First-principles data

MnNi₂ in P2₁/m (-1.5% uniaxial strain along [100]) was studied in DFT (r2SCAN), where its cell volume per atom equals 11.3 Å^3/atom.
Pd₅Al₂ in C2/c was studied in DFT (PBEsol), where its D(E) averaged from about 0.4 eV below to about 0.4 eV above E_F equals 0.409 states/eV per atom.
Within PET-MAD-S 1.6 (machine-learned potential), Ga₅As₂Sb₃ in I-4m2 is found to have a cell volume per atom of 26.4 Å^3/atom.
Within DFT (PBEsol), Mg₂MoO₅ in Cmcm is found to have a cell volume per atom of 11.9 Å^3/atom.
BeAs2 in C2/c (+1.6% biaxial strain in the (001) plane) was studied in LAK, where its conduction-band effective mass equals 0.23 m_0.
Within DFT (r2SCAN), Sr₂HfPtO₆ in C2/m (at 20 GPa) is found to have a cell volume per atom of 11.8 Å^3/atom.
V₅MnFe₄ in P4/mmm (+3% biaxial strain in the (001) plane) was studied in DFT (PBEsol), where its D(E) averaged from about 0.2 eV below to about 0.2 eV above E_F equals 1.161 states/eV per atom, its spin polarization near the Fermi level equals 50.15 %, its largest local spin magnetic moment μ_spin equals 0.916 μ_B, its elastic strain energy equals 18.83 meV per atom and its mean biaxial stress (tension positive) equals 9.217 GPa.
MgHgZnSe₃ in Imm2 was studied in DFT (r2SCAN), where its conduction-band effective mass equals 0.11 m_0.